crystal; functional; remark; result
individual Rh ad-atom on Rh(111) whose topmost layer has one in four atoms replaced by Mn; r²SCAN+rVV10; "not checked against measurements; the program warned about an electronic state; the added element's arrangement is assumed"; hopping diffusion barrier in the easiest direction 0.413 eV
a single Rh adatom on Ta(100); RPBE; the same calculation in r2SCAN+rVV10 missed its lab check on barriers; "hopping diffusion barrier in the easiest direction 1.850 eV; barrier for exchange with a surface atom 2.151 eV"